First-principles data

harmonic transition-state theory on r²SCAN+rVV10//rev-vdW-DF2 run on surface reaction AlH(CH3)2F(a) → AlH(CH3)F(a) + CH3(a) over Al-terminated TiAl(110) (γ phase) (remark: the same calculation in rev-vdW-DF2 missed its lab check on barriers; the slab's lower magnetic state isn't used; further bonds break past the saddle) finished: log10 of the forward rate constant in s⁻¹ at 200 °C = 10.4, log10 of the forward rate constant in s⁻¹ at 300 °C = 10.5, log10 of the forward rate constant in s⁻¹ at 400 °C = 10.6, log10 of the reverse rate constant in s⁻¹ at 300 °C, per site at unit coverages = 9.5
r²SCAN-D4/SMD//B3LYP-D4 run on aqueous cleavage of the Si-H bond of Si(OSiH3)(SiH3)(OH)-H (a cluster model of silicon with oxygen) by OH⁻, plus 3 explicit H2O, etchant conc. 1 M, proceeding associatively (remark: this method missed its lab check; the change with temperature is unreliable) finished: log10 k (Eyring, per bond, k in s⁻¹, 80 °C, 1 M etchant) = 6.9
DFT-r2SCAN run on anatase TiO2 (space group I41/amd, No. 141), F-on-O substitution, charge +1, atom: O with 3 Ti at 1.82 to 2.03 Å, 3.8 Å from the defect finished: ground-state Bader charge of O = -1.14 e, O Bader charge variation ΔQ with respect to the perfect lattice = 0.02 e
BEEF-vdW on rescaled rev-vdW-DF2 geometries run on Si in place of one Ta atom 4.6 Å below the Ta(110) surface (remark: the same calculation in rev-vdW-DF2 missed its lab check on pure metals) finished: substitution energy of Si for Ta relative to bulk Si and bulk Ta = -0.48 eV
r²SCAN+rVV10 run on amorphous Si3N4 with 4.3×10¹⁴ cm⁻² NH2 and 4.3×10¹⁴ cm⁻² NH, reaction N-H* + HfCpCl3 → N-Hf(C5H5)Cl2* + HCl (HfCpCl3 = trichloro(cyclopentadienyl)hafnium), in-plane cell area 1.16 nm² (remark: not checked against measurements; its edge-sharing tetrahedra may be unusually reactive; one patch of a glass that a learned potential made; the adsorbed by-product has given its proton to another atom; the slab has a lower form) finished: reaction energy with the products still adsorbed, referenced to the separated reactants = -0.91 eV, energy cost of desorbing the volatile by-product = 0.69 eV
rev-vdW-DF2//r²SCAN+rVV10 run on (0001) surface of α-Al2O3 with 10.2 HBr per nm² adsorbed on the clean surface, reaction HBr(g) → HBr(surface, split or whole), 1.37 nm² slab cell (remark: not checked against measurements; a rebuilt layer, which a real surface needn't reach) finished: coverage-averaged reaction energy, 0 → this coverage = -0.68 eV, mean differential reaction energy over the coverage step from 7.3 per nm² to this coverage = 1.11 eV
ωB97M-V//ωB97X-D3(BJ) run on gaseous HfF(OH)2, name: fluorodihydroxohafnium finished: E(cation//cation) − E(cation//neutral) = -0.28 eV, ΔE for anion relaxation from the neutral equilibrium structure = -0.11 eV
DFT-r2SCAN run on cubic Cu (space group Fm-3m, No. 225), Mo_Cu at the (111) extrinsic stacking fault (remark: not checked against measurements) finished: E_seg at the site nearest the fault plane, negative for binding = 0.007 eV, ΔE_seg (most favorable site near the fault, negative = segregation favored) = -0.005 eV
harmonic transition-state theory on r²SCAN+rVV10//rev-vdW-DF2 run on the reaction Al(CH3)Br2* → Al(CH3)Br* + Br* on Mo(110) (remark: the same calculation in rev-vdW-DF2 missed its lab check on barriers; a bond is so stretched that an adsorbate may be little more than its pieces; no saddle, as the path falls straight to the products; a reactant or product has no intact minimum; further bonds break past the saddle) finished: log10 of the reverse rate constant in s⁻¹ at 300 °C, per site at unit coverages = 5.6
r²SCAN+rVV10 run on W 3-atom cluster on α-cristobalite SiO2(101) with 4.9 F per square nanometre, minimum-energy configuration found, non-reacted with the surface (remark: this method missed its lab check; a much lower form may have been missed; rests on an intact structure that is metastable against reacting with the surface; the flat form isn't level) finished: average adatom–adatom binding energy per atom of the cluster, isolated-adatom reference (positive = attractive) = 2.96 eV, single-atom removal energy, referenced to an isolated adatom on the surface = 4.57 eV, E/atom above the bulk metal = 5.13 eV, binding energy per atom relative to free atoms (positive = bound) = 3.22 eV
LC-ωPBE-D3(BJ)/SMD//B3LYP-D4 run on rupture of the silicon–oxygen bond of the low-k organosilicate model compound Si(CH3)3-OH by the F⁻ anion in an aqueous medium, plus 3 explicit H2O, etchant conc. 1 M, proceeding associatively (remark: this method missed its lab check) finished: ΔG‡ at 25 °C (maximum rise in G from the reactants or any prior minimum) = 105.7 kJ mol⁻¹, log10 k (Eyring, per bond, k in s⁻¹, 25 °C, 1 M etchant) = -5.7
PBEsol ΔSCF on r²SCAN+rVV10 geometries run on a-HfO2 with OH coverage of 6.7 nm⁻², Sn atom (in C8H25N4Sn; bonded to 4 N, and to 2 O of the surface) of reacted Sn(NMe2)4 (turned into C8H25N4Sn (with H from the slab, on Hf and O)), at a coverage of 0.84/nm² (remark: its lab check passed, but had no case like this; one small patch, and a learned potential made the glass; its calibration, in a metal, may not carry over; other products may be lower) finished: E_B(Sn 3d5/2) (adsorbate-free surface E_vac = 0, calibrated to one experimental line) = 490.86 eV
HSE06 on r²SCAN+rVV10 geometries run on wurtzite AlN with Mg on 12.5% of the cation sites and Zr on 12.5% of the cation sites, stress-free, one quasi-random Al36Mg6Zr6N48 cell, uniform polarization reversal through the layered hexagonal structure finished: calculated band-gap energy (at the transition state) = 2.57 eV
r²SCAN + a Boltzmann size-effect model run on phi-AgIn2 (space group I4/mcm), (110) top surface, current in that plane and perpendicular to [1-11], single crystal with fully diffuse surfaces (remark: not checked against measurements; its bulk resistivity comes from a calculation that missed its lab check) finished: ρ(295 K) of a square wire, w = h = 5 nm = 33.5 μΩ-cm, ρ(295 K) of a square wire, w = h = 10 nm = 23.1 μΩ-cm, ρ(295 K) of a square wire, w = h = 20 nm = 17.9 μΩ-cm
optB88-vdW//rev-vdW-DF2 run on CFC(O)O(ads) on Ir(111) (remark: the same calculation in rev-vdW-DF2 missed its lab check) finished: E_f (vs. H2O(g), CH4(g), HF(g), H2(g)) = 3.57 eV
LAK on r²SCAN geometries run on a-InGaZnO (In:Ga:Zn = 1:1:2), O atom (bonded to 1 In, 1 Ga and 1 Zn; to 1 In, 1 Ga and 2 Zn without the defect; 2.82 Å from the defect) at an O vacancy (charge +2; the missing O was bonded to 2 In and 2 Zn; nearest metals Zn at 1.7 Å, In at 2.6 Å, Ga at 3.0 Å, Zn at 3.1 Å and Zn at 3.2 Å) (remark: such values missed their lab check; a learned potential made the glass; includes a lasting rearrangement of the glass) finished: nuclear quadrupole coupling constant C_Q of ¹⁷O = 2.99 MHz
scalar-relativistic PBE0 run on krypton–osmium neutral-atom pair in isolation, head-on impact, CM-frame energies, lowest electronic state obtained (remark: not checked against measurements) finished: internuclear separation at closest approach for E = 300 eV = 0.938 Å, internuclear separation at closest approach for E = 1000 eV = 0.692 Å, internuclear separation at closest approach for E = 3000 eV = 0.510 Å
rev-vdW-DF2 run on CH2C(CH2)CO(ads) on Ru(0001) finished: net Bader charge of the adsorbate = -0.78 e, work function shift on adsorption at 1 adsorbate per 1.02 nm² = -0.31 eV, highest-frequency harmonic mode of the adsorbate = 3104 cm^-1
r²SCAN+rVV10 run on atomic Cl adsorbed on Ge(100)-(2×1), with one SH and one H on each dimer, and every SH on the same side of the row, coverage 0.78 per nm² (remark: a self-trapped state could be lower; the gap nearly closes, so it's sensitive to the cell and method) finished: surface preparation energy (distortion to the adsorption geometry) = 0.26 eV, interaction energy of the strained adsorbate and surface in the distortion/interaction analysis = -2.15 eV, nonlocal vdW term of the adsorption energy = -0.17 eV, zero-point energy change upon adsorption (ΔZPE) = 0.02 eV, largest harmonic wavenumber of the adsorbed species = 147 cm^-1
DFT-PBEsol run on monoclinic indium gallium zinc oxide (InGaZnO4) (space group P2/m, No. 10), Fe_i diffusion, with its cations ordered, path: the lowest for long-range travel along one line, charge +3 (remark: not checked against measurements) finished: E_mig = 0.99 eV, activation volume for migration (positive when the barrier increases with pressure) = 0.2 Å^3
r²SCAN+rVV10 run on initially bare CoSi2(111), ending in a Si-Co-Si trilayer, after adsorbing 16.4 F per nm², removal of one surface atom as CoF3(g), 1.10 nm² slab cell (remark: not checked against measurements; a rebuilt layer, which a real surface needn't reach; an upper bound; r2SCAN+rVV10's magnetism here may be an artefact) finished: ΔE_removal at the most favorable site found, with any ligands drawn from the surface = 6.66 eV
LDA + Kubo-Greenwood on PBEsol geometries run on tetragonal intermetallic Al3Nb (space group I4/mmm, No. 139), disorder due to antisite defects, Strukturbericht D022, LRO S = 0.89 vs. 1 for complete order and 0 for random site occupancy, directional average without thermal displacements (remark: not checked against measurements; the true value may be far higher, owing to localization; may be somewhat high, as the method gives the perfect crystal a resistivity too; the host has few or slow carriers, so it may be off severalfold) finished: residual electrical resistivity = 349 μΩ-cm
transition-state theory on RPBE//r²SCAN+rVV10 run on otherwise H-covered Si(001)-2×1 with unrebonded SB steps, reaction SiH4(g) → SiH3* + H* (dissociative adsorption) at two neighbouring atoms of a step's edge (bare Si and bare Si), 4.73 nm² cell (remark: r2SCAN+rVV10 missed its lab check on barriers; a spin crossing wasn't calculated) finished: common logarithm of the barrier-crossing frequency per free site, in s⁻¹, from the gas at 1 Torr and 400 °C = -0.7, common logarithm of the barrier-crossing frequency per free site, in s⁻¹, from the gas at 1 Torr and 600 °C = 0.1, common logarithm of the barrier-crossing frequency per free site, in s⁻¹, from the gas at 1 Torr and 800 °C = 0.7, common logarithm of the barrier-crossing frequency per free site, in s⁻¹, from the gas at 1 Torr and 1000 °C = 1.1
rev-vdW-DF2 run on the reaction SiCl3OCH3* → CH3O* + SiCl3* on Si-terminated TaSi2(10-12) (remark: DFT didn't follow the whole path) finished: stretched O-Si bond length in the TS geometry (bond breaking) = 1.76 Å, magnitude of the imaginary frequency at the transition state in the rigid-slab approximation = 31 cm^-1, transition-state net Bader charge of the adsorbate = -0.41 e, ZPVE correction to the forward barrier height = -0.01 eV